Au2Y5 (C2/c, no. 15) by r2SCAN meta-GGA -> net magnetic moment μ 0.00 μB/atom
Fe9O10 (P-1, no. 2) by r2SCAN+U -> net magnetic moment μ 0.32 μB/atom
Hg2AgBSe4 (I-4, no. 82) by r2SCAN+rVV10 -> net magnetic moment μ 0.00 μB/atom
AlLuO3 perovskite by HSE06 hybrid DFT -> net magnetic moment μ 0.00 μB/atom
Nb5Ba2O9 (P4/mmm, no. 123) by r2SCAN meta-GGA -> net magnetic moment μ 0.00 μB/atom
Fe7Al12 (P-1) by r2SCAN meta-GGA -> net magnetic moment μ 0.00 μB/atom
Al9Si2O16(BO3) (Cm) by r2SCAN meta-GGA -> net magnetic moment μ 0.00 μB/atom
DyAuSn (P63mc) by r2SCAN meta-GGA (remark: 4f moments left out) -> net magnetic moment μ 0.00 μB/atom
La2O (P4/mmm) by r2SCAN meta-GGA -> net magnetic moment μ 0.00 μB/atom
Ti2Re (I4/mmm) by DFT (PBEsol) -> net magnetic moment μ 0.00 μB/atom
MnYCsSe3 (Cmcm, no. 63) by r2SCAN meta-GGA -> net magnetic moment μ 0.00 μB/atom
Y4Sr3O9 (R3, no. 146) by r2SCAN+rVV10 -> net magnetic moment μ 0.00 μB/atom
zinc blende InP (F-43m, no. 216) by r2SCAN+rVV10 -> net magnetic moment μ 0.00 μB/atom
cubic antiperovskite CuNi3N by r2SCAN meta-GGA -> net magnetic moment μ 0.20 μB/atom
Ag3La5 (I4/mcm, no. 140) by r2SCAN meta-GGA -> net magnetic moment μ 0.31 μB/atom
juangodoyite Na2Cu(CO3)2 (P21/c) by r2SCAN+U (remark: the magnetic order is undecided) -> net magnetic moment μ 0.09 μB/atom
perovskite NbCaO3 by DFT (PBEsol) -> net magnetic moment μ 0.00 μB/atom
VZr2NaF11 (C2/m, no. 12) by r2SCAN+U -> net magnetic moment μ 0.00 μB/atom
GaNaTe2 (I-42d, no. 122) by r2SCAN+rVV10 -> net magnetic moment μ 0.00 μB/atom
Ni4MnHf (F-43m, no. 216) by r2SCAN meta-GGA -> net magnetic moment μ 0.82 μB/atom
CuAsSe (Pbcn) by r2SCAN meta-GGA -> net magnetic moment μ 0.00 μB/atom
MnCaNaO4 (Cmcm, no. 63) by r2SCAN+U -> net magnetic moment μ 0.00 μB/atom
Ta2HoN4 (Cmcm, no. 63) by r2SCAN meta-GGA (remark: 4f moments left out) -> net magnetic moment μ 0.00 μB/atom
CoDy3O6 (Cmc21, no. 36) by r2SCAN+U (remark: 4f moments left out) -> net magnetic moment μ 0.40 μB/atom